Simulation summary

Within r2SCAN+rVV10, a freestanding (010)-oriented film of θ-phase Al<sub>2</sub>O<sub>3</sub> (C2/m, 10 cation layers thick) (indexed on a 11.8 × 2.9 × 5.6 Å cell, with 3 HF taken up on each face per 64 Å² cell) (remark: not checked against measurements) is found to have an average M–OH bond length for surface OH coordinated to 2 cations of 1.85 angstrom and an average Bader charge of surface OH bonded to 2 cations of -0.85 e.